Computed values

Formula; Symmetry; System; Functional; Remark; Lower limit of the stable charge states [e]
Zn4SeS3; P-43m; P on Se's site, an ordered alloy; DD-RSH-CAM; "a further charge may be stable; this method missed its lab check"; -1
beta-Si₃N₄; P6₃/m, hexagonal; point defect Bᵢ; HSE; "a lower state may be missing; a charge may not be stable; the carriers may be the host's own; this method missed its lab check"; -5
ordered In₀.₂₅Al₀.₇₅As; P4̄3m, cubic; point defect Ru_Al, chemically ordered alloy; r2SCAN with HSE06 band edges; a charge may not be stable; -2
alpha-CaF₂; -; point defect Bi_Ca; r2SCAN with HSE06 band edges; a further charge may be stable; -3
BN; F-43m; Au on B's site; r2SCAN with HSE06 band edges; -; -2
ordered GeSe₀.₂₅S₀.₇₅; P1̄, triclinic; point defect C_S, ordered-alloy cell, site 2i, Ge coordination number 3, mean interatomic distance to these Ge atoms 2.43 Å; HSE; a further charge may be stable; -2
Al₇BN₈; Cm, monoclinic; point defect Ag_B, chemically ordered alloy; DD-RSH-CAM; "a charge may not be stable; the carriers may be the host's own"; -4
2H-MoSe2; P63/mmc; interstitial Co; HSE; "a lower state may be missing; a charge may not be stable; this method missed its lab check"; -1
ordered Mg₀.₂₅Zn₀.₇₅Se; P4̄3m, cubic; point defect Nb_Zn, chemically ordered alloy; HSE; -; 0.00
cubic Sc₂O₃; Ia3̄, cubic; point defect Pt_Sc, at the 24d position, 6 × O at ⟨d⟩ = 2.12 Å; r2SCAN with HSE06 band edges; -; -3
B20 RuSi; -; point defect Arᵢ; DD-RSH-CAM; "a lower state may be missing; the carriers may be the host's own; a further charge may be stable; this method missed its lab check"; 0.00
ordered Ga₀.₇₅Al₀.₂₅P; P4̄3m, cubic; point defect Re_Al, chemically ordered alloy; DD-RSH-CAM; -; -1
Aurivillius-phase SrBi₂Ta₂O₉; Cmc2₁, orthorhombic; point defect In_Bi; DD-RSH-CAM; "a further charge may be stable; a lower state may be missing"; -2
Al2SbAs; P-4m2; Ba on Al's site, an ordered alloy; HSE; not checked against measurements; -1